Simulation summary

Formula, System, Theory, Remark, Result
bare amorphous HfO2, "reaction Ru(EtCp)2 → Ru(EtCp)* + EtCp* (Ru(EtCp)2 = bis(ethylcyclopentadienyl)ruthenium), 1.19 nm² cell, gas at 10 Pa", transition-state theory on rev-vdW-DF2//r²SCAN+rVV10, this method missed its lab check on sticking probabilities; a lower path may exist; crowded by its periodic images; one patch of a glass that a learned potential made, "Arrhenius activation energy of the reaction from the adsorbed state (250 °C) 2.41 eV; log10 of the rate constant of the reaction from the adsorbed state in s⁻¹ (250 °C) -10.0; log10 of the forward rate per site in s⁻¹, ignoring the reverse reaction (250 °C) -12.6"
clean Ru(0001), "reaction Hf(OiPr)4 → C12H27HfO4* + H* (by C-H scission; Hf(OiPr)4 = tetraisopropoxohafnium) at a full inhibitor layer of (dimethylamino)trimethylsilane (bound by SiMe3(NMe2) → SiC5H14N* + ½ H2; 1.9 per nm²), lateral cell area 1.57 nm², under 10 Pa of gas", transition-state theory on optB88-vdW//r²SCAN+rVV10, "not checked against measurements; an unconfirmed saddle; the inhibitors move aside, over an unknown barrier; with estimated vibrations", Arrhenius activation energy of the reaction from the adsorbed state (250 °C) 0.68 eV; log10 of the rate constant of the reaction from the adsorbed state in s⁻¹ (250 °C) 4.8
clean Cu(100), "reaction Ru(tmm)(CO)3 → C7H5O3Ru* + H* (by C-H scission; Ru(tmm)(CO)3 = tricarbonyl(trimethylenemethane)ruthenium), lateral cell area 1.01 nm², under 10 Pa of gas", transition-state theory on r²SCAN+rVV10, this method missed its lab check on sticking probabilities; the adsorbed molecule has a nearly broken bond, Arrhenius activation energy of the reaction from the adsorbed state (250 °C) 1.55 eV; log10 of the prefactor of the reaction from the adsorbed state in s⁻¹ (250 °C) 12.8; log10 of the rate constant of the reaction from the adsorbed state in s⁻¹ (250 °C) -2.2
α-cristobalite SiO2(101) with 4.9 single silanols per nm², "reaction O-H* + Hf(MeCp)2Me(OMe) → O-Hf(MeCp)2Me* + MeOH (Hf(MeCp)2Me(OMe) = methoxo(methyl)bis(methylcyclopentadienyl)hafnium), 1.63 nm² cell, gas at 10 Pa", transition-state theory on r²SCAN+rVV10, this method missed its lab check on sticking probabilities, Arrhenius activation energy of the reaction from the adsorbed state (250 °C) 0.28 eV; log10 of the prefactor of the reaction from the adsorbed state in s⁻¹ (250 °C) 10.8; log10 of the rate constant of the reaction from the adsorbed state in s⁻¹ (250 °C) 8.2; log10 of the reverse rate constant in s⁻¹ (250 °C) 4.6; log10 of the reaction probability per collision (250 °C) -1.5
non-crystalline Al2O3 with 7.2 surface OH groups per square nanometer, "reaction O-H* + SiPh(OMe)3 → O-SiPh(OMe)2* + MeOH (SiPh(OMe)3 = trimethoxy(phenyl)silane), lateral cell area 2.22 nm², under 10 Pa of gas", transition-state theory on HSE06-D3(BJ)//r²SCAN+rVV10, "r2SCAN+rVV10 missed its lab check on sticking probabilities; a higher saddle may lie on the way; an unconfirmed saddle; from a constrained structure, not a true saddle; one patch of a glass that a learned potential made; the saddle may be that of another motion; the slab has a lower form", Arrhenius activation energy of the reaction from the adsorbed state (250 °C) 1.15 eV; log10 of the rate constant of the reaction from the adsorbed state in s⁻¹ (250 °C) 0.8; log10 of the reverse rate constant in s⁻¹ (250 °C) -0.6; log10 of the reaction probability per collision (250 °C) -4.9
clean Mo(110), "reaction MoO2Cl2 → MoOCl2* + O* at a full inhibitor layer of (dimethylamino)dimethyl(octyl)silane (bound by SiMe2(nOct)(NMe2) → SiC12H28N* + ½ H2; 2.6 per nm²), lateral cell area 1.54 nm², under 10 Pa of gas", transition-state theory on rev-vdW-DF2//r²SCAN+rVV10, "not checked against measurements; from a constrained structure, not a true saddle; the adsorbed precursor is ionized, so this holds only at about one per cell; the top may be a constrained point on the way into the layer; with estimated vibrations", Arrhenius activation energy of the reaction from the adsorbed state (400 °C) 0.84 eV; log10 of the rate constant of the reaction from the adsorbed state in s⁻¹ (400 °C) 5.5
bare Ge(100) in the p(2×2) buckled-dimer reconstruction, "reaction Si3H8 → SiH(SiH3)2* + H*, lateral cell area 1.28 nm², under 10 Pa of gas", transition-state theory on rev-vdW-DF2//r²SCAN+rVV10, this method missed its lab check on sticking probabilities; a lower path may exist, Arrhenius activation energy of the reaction from the adsorbed state (250 °C) 0.47 eV; log10 of the rate constant of the reaction from the adsorbed state in s⁻¹ (250 °C) 8.7; log10 of the reverse rate constant in s⁻¹ (250 °C) -2.4; log10 of the reaction probability per collision (250 °C) -4.5
clean TiN (100) facet, "reaction [C4H9S]* + ZnEt2 → Et* + [C4H9S]ZnEt (ZnEt2 = diethylzinc) at a full inhibitor layer of butanethiol (bound by BuSH → C4H9S* + ½ H2; 5.6 per nm²), less one molecule per cell,, lateral cell area 1.78 nm², under 10 Pa of gas", transition-state theory on optB88-vdW//r²SCAN+rVV10, not checked against measurements; the reference layer relaxed to a lower form; with estimated vibrations, Arrhenius activation energy of the reaction from the adsorbed state (250 °C) 0.99 eV; log10 of the rate constant of the reaction from the adsorbed state in s⁻¹ (250 °C) 3.8; log10 of the reverse rate constant in s⁻¹ (250 °C) 11.0; Arrhenius activation energy of desorption of the gaseous product (250 °C) 0.96 eV; log10 of the rate constant of desorption of the gaseous product in s⁻¹ (250 °C) 8.2; log10 of the reaction probability per collision (250 °C) -11.0
"amorphous WO3 with 4.1 OH per nm² (a model of tungsten's native oxide), carrying the product of O-H* + Ru(acac)3 → O-Ru(acac)2* + Hacac", "reaction Ru(acac)2* + H2 → RuH(acac)* + Hacac, lateral cell area 1.46 nm², under 10 Pa of gas", transition-state theory on optB88-vdW//r²SCAN+rVV10, "not checked against measurements; an approximate top, which may be no true saddle; an unconfirmed saddle; one patch of a glass that a learned potential made; the precursor's own reaction is doubtful; with estimated vibrations", Arrhenius activation energy of the reaction from the adsorbed state (250 °C) 1.46 eV; log10 of the rate constant of the reaction from the adsorbed state in s⁻¹ (250 °C) -2.6; log10 of the reverse rate constant in s⁻¹ (250 °C) 9.0; log10 of the reaction probability per collision (250 °C) -15.6
bare Ir(111), "reaction Ru(EtCp)2 → Ru(EtCp)* + EtCp* (Ru(EtCp)2 = bis(ethylcyclopentadienyl)ruthenium) at a full inhibitor layer of aniline (bound by aniline → aniline*; 1.3 per nm²), 1.59 nm² cell, gas at 10 Pa", transition-state theory on optB88-vdW//r²SCAN+rVV10, "not checked against measurements; from a constrained structure, not a true saddle; the top may be a constrained point on the way into the layer; with estimated vibrations", "Arrhenius activation energy of the reaction from the adsorbed state (250 °C) 0.71 eV; log10 of the rate constant of the reaction from the adsorbed state in s⁻¹ (250 °C) 5.9; log10 of the reverse rate constant in s⁻¹ (250 °C) 0.9; log10 of the forward rate per site in s⁻¹, ignoring the reverse reaction (250 °C) 3.8"
amorphous MoO3 with 4.1 OH per nm² (a model of molybdenum's native oxide), "reaction Ru(tmm)(CO)3 → Ru(tmm)(CO)2* + CO (Ru(tmm)(CO)3 = tricarbonyl(trimethylenemethane)ruthenium) at a full inhibitor layer of aniline (bound by aniline + OH* → C6H6N* + H2O; 2.7 per nm²), less one molecule per cell,, 1.46 nm² cell, gas at 10 Pa", transition-state theory on r²SCAN+rVV10, "not checked against measurements; from a constrained structure, not a true saddle; one patch of a glass that a learned potential made; with estimated vibrations", Arrhenius activation energy of the reaction from the adsorbed state (250 °C) 2.03 eV; log10 of the prefactor of the reaction from the adsorbed state in s⁻¹ (250 °C) 14.0; log10 of the rate constant of the reaction from the adsorbed state in s⁻¹ (250 °C) -5.5; log10 of the reaction probability per collision (250 °C) -14.6
(2×1)-reconstructed Si(100) with each dimer capped by one NH2 and one H (NH2 groups all on the same side of the row), "reaction N-H* + MoO2Cl2 → N-MoO2Cl* + HCl, lateral cell area 1.18 nm², under 10 Pa of gas", transition-state theory on rev-vdW-DF2//r²SCAN+rVV10, this method missed its lab check on sticking probabilities, Arrhenius activation energy of the reaction from the adsorbed state (250 °C) 0.38 eV; log10 of the rate constant of the reaction from the adsorbed state in s⁻¹ (250 °C) 9.2; log10 of the reaction probability per collision (250 °C) -1.4
a-Si3N4 with 4.3 F/nm² and 4.3 NH/nm², "reaction N-H* + Hf(MeCp)2Me(OMe) → N-Hf(MeCp)2Me* + MeOH (Hf(MeCp)2Me(OMe) = methoxo(methyl)bis(methylcyclopentadienyl)hafnium), lateral cell area 1.16 nm², under 10 Pa of gas", transition-state theory on HSE06-D3(BJ)//r²SCAN+rVV10, r2SCAN+rVV10 missed its lab check on sticking probabilities; its edge-sharing tetrahedra may be unusually reactive; one patch of a glass that a learned potential made; the slab has a lower form; with estimated vibrations, Arrhenius activation energy of the reaction from the adsorbed state (250 °C) 1.10 eV; log10 of the rate constant of the reaction from the adsorbed state in s⁻¹ (250 °C) 0.8; log10 of the reverse rate constant in s⁻¹ (250 °C) 5.5; log10 of the reaction probability per collision (250 °C) -8.1
clean W(110), "reaction Hf(NMe2)4 → C8H23HfN4* + H* (by C-H scission; Hf(NMe2)4 = tetrakis(dimethylamido)hafnium) at a full inhibitor layer of 1-octanethiol (bound by OctSH → C8H17S* + ½ H2; 6.1 per nm²), less one molecule per cell,, lateral cell area 1.48 nm², under 10 Pa of gas", transition-state theory on r²SCAN+rVV10, "not checked against measurements; from a constrained structure, not a true saddle; the inhibitors move aside, over an unknown barrier; with estimated vibrations", Arrhenius activation energy of the reaction from the adsorbed state (250 °C) 4.83 eV; log10 of the prefactor of the reaction from the adsorbed state in s⁻¹ (250 °C) 8.5; log10 of the rate constant of the reaction from the adsorbed state in s⁻¹ (250 °C) -38.0; log10 of the reaction probability per collision (250 °C) -52.7
"hydroxylated monoclinic ZrO2(-111), with 4.5 bridging OH per nm², carrying the product of O-H* + MoCp2H2 → O-MoH2(C5H5)* + CpH", "reaction MoH2(C5H5)* + H2 → MoH3* + CpH, 1.33 nm² cell, gas at 10 Pa", transition-state theory on r²SCAN+rVV10, not checked against measurements; the saddle covers only part of the step, Arrhenius activation energy of the reaction from the adsorbed state (250 °C) 0.50 eV; log10 of the prefactor of the reaction from the adsorbed state in s⁻¹ (250 °C) 10.4; log10 of the rate constant of the reaction from the adsorbed state in s⁻¹ (250 °C) 5.5; log10 of the reverse rate constant in s⁻¹ (250 °C) 10.6; log10 of the reaction probability per collision (250 °C) -14.3
"bare WC(0001), ending in W", "reaction Hf(NMe2)4 → C8H23HfN4* + H* (by C-H scission; Hf(NMe2)4 = tetrakis(dimethylamido)hafnium) at a full inhibitor layer of aniline (bound by aniline → C6H6N* + ½ H2; 3.4 per nm²), less one molecule per cell,, 0.88 nm² cell, gas at 10 Pa", transition-state theory on rev-vdW-DF2//r²SCAN+rVV10, not checked against measurements; crowded by its periodic images; the layer has a lower form; with estimated vibrations, Arrhenius activation energy of the reaction from the adsorbed state (250 °C) 0.24 eV; log10 of the rate constant of the reaction from the adsorbed state in s⁻¹ (250 °C) 6.0